Computed values

Crystal; System; Functional; Bond distance between the zinc centre and the N donor in the ligand ring [Å]; d_min(Zn–OH2) [Å]; Maximum Zn–O distance to coordinated water [Å]
aqueous species Zn(C3H4N2)(H2O)5²⁺; "octahedral, singlet, ligand bound by 1 ring N, protonated at ring N; ligand, in any protonation state: imidazole"; B3LYP-D4/C-PCM with no outer waters; 2.046; 2.155; 2.168